The (11-20) surface plane of rhombohedral V2TiC2 (R-3m, no. 166) (film thickness 7.3 Å) was studied in r2SCAN, where its specific surface energy equals 3.45 J/m^2.
Within r2SCAN, the (001) surface plane of wolframite-type VInO4 (P2/c, no. 13) (film thickness 7.4 Å) is found to have a specific surface energy of 1.19 J/m^2.
Within r2SCAN, the (10-11) surface plane of hexagonal Zr3Y (P6_3/mmc, no. 194) (film thickness 7.7 Å) is found to have a specific surface energy of 1.45 J/m^2.
Within HSE06, the (001) surface plane of wolframite-type WFeO4 (film thickness 9.8 Å) (remark: doubtful: it includes the strain energy of another functional's geometry) is found to have a specific surface energy of 0.84 J/m^2.
Within HSE06, the (100) surface plane of tetragonal SnZr2Mg (I4/mmm, no. 139) (film thickness 4.3 Å) (remark: doubtful: it includes the strain energy of another functional's geometry) is found to have a specific surface energy of 1.38 J/m^2.
The (110) surface of PtNi5 (P4/mmm) (5.5 Å film) was studied in r2SCAN+rVV10 (remark: doubtful: it includes the strain energy of another functional's geometry), where its specific surface energy equals 2.68 J/m^2.
The (100) surface plane of tetragonal InPt2U2 (P4/mbm, no. 127) (film thickness 7.7 Å) was studied in PBEsol (remark: not the ground state), where its specific surface energy equals 1.83 J/m^2.
Within r2SCAN, the (100) surface plane of tetragonal Ga2Ti2Mg (P4/mbm, no. 127) (film thickness 3.5 Å) is found to have a specific surface energy of 1.79 J/m^2.